One impact of a neutral 50 eV Ar atom on amorphous SiO2 with 2.1 OSiMe3 and 2.1 OH per nm² (incident along the normal, on a line that passes 1.65 Å from H 1.5 Å above the top and 0.92 Å from O 1.2 Å below the top, slab at 0 K) was studied in r2SCAN molecular dynamics (remark: one trajectory, not a mean; a learned potential made the glass), where its projectile–C d_min over the whole run equals 2.57 Å, its projectile–H d_min over the whole run equals 1.79 Å, its projectile–O d_min over the whole run equals 1.58 Å and its projectile–Si d_min over the whole run equals 1.98 Å.